Computed values

1. Ba5Hf4O13 (No. 139): r2SCAN+rVV10 with PBEsol's Born charges and ε∞ static εr (at 0 K) 30.3